Calculated properties

1. Hf2NiAl3 (R-3m, No. 166): RPBE (remark: +1.57 eV on another face) energy of carbon adsorption with the revised Perdew–Burke–Ernzerhof (RPBE) functional 1.29 eV
2. hexagonal GdCl3: r²SCAN (remark: the magnetic order is undecided) site magnetic moment (max.) 6.98 Bohr magnetons, magnetic polarization J 0.83 T, FM stabilisation energy against the most favourable competing order 0.0 meV per magnetic atom; vs observed: saturation magnetisation 0.844 T (Y(OH)3 type)
3. Ba8BiCr7F40 (P1): r2SCAN+U volume per atom 14 A^3/atom
4. Sr2Pt5Cu5 (Cmmm): r²SCAN crystallographic density D_x 11.81 g/cm^3, decomposition energy ΔE_d (compound minus competing phases) 108 meV atom⁻¹, cohesive energy per atom 4.72 eV per atom, density of states at the Fermi level 0.47 per eV per atom
5. AgAlSnS4 (I-4, No. 82): r²SCAN compression modulus 36 GPa
6. Sc5Sn3 (P6_3/mcm, No. 193): r²SCAN E_f -0.8 eV per atom
7. Bi2Se (P-3m1): r2SCAN+rVV10 volume per atom 32 A^3/atom
8. ZrSnO3 (R-3), interstitial Ni: r2SCAN+rVV10, against HSE06's band edges donor depth below E_c 1.70 eV, energy of the defect's acceptor level (E_VBM = 0) 2.13 eV, depth of the defect's deepest level from the nearer band edge 1.24 eV